Calculated properties

## (111)-oriented TiN with O on every N site of the next growth layer and H attached to one of every three such O atoms, surface Ti atom (bonded to 3 O, and to 2 Cl of the adsorbate; 1.0 Å above the adsorbate-free surface's top heavy atom) beside reacted Cl2 (split into 2 × Cl (on Ti)), coverage 1.08 per nm²
r2SCAN on r2SCAN+rVV10 geometries results
remark: an idealized termination; other products may be lower
Q_Bader of Ti (ground state): 2.15 e
atoms-in-molecules (AIM) charge on Ti with the core vacancy present and its charge counted: 1.78 e

## clean C54 TiSi2(001) surface, surface Ti atom (bonded to 2 H and 8 Si; level with the adsorbate-free surface's top heavy atom) beside intact adsorbed H2, coverage 0.64 per nm²
r2SCAN on r2SCAN+rVV10 geometries results
remark: the thin slab distorts; the surface is metastable, as it has a lower form
Q_Bader of Ti (ground state): 1.23 e
atoms-in-molecules (AIM) charge on Ti with the core vacancy present and its charge counted: 0.83 e